Within DD-RSH-CAM, a B interstitial (B_i) in 2H-tungsten disulfide is found to have a distance between B and its nearest neighbor S in the +1 charge state of 1.65 angstrom, a distance between B and its nearest neighbor S in the 0 charge state of 1.67 angstrom and a distance between B and its nearest neighbor S in the -1 charge state of 1.70 angstrom.
B on Mo's site in 2H-MoS2 (space group P63/mmc) was studied in DD-RSH-CAM, where its distance between B and its nearest neighbor S in the 0 charge state equals 1.90 angstrom, its off-center displacement of B (charge state 0) equals 0.90 angstrom, its distance between B and its nearest neighbor S in the -1 charge state equals 1.89 angstrom and its off-center displacement of B (charge state -1) equals 0.89 angstrom.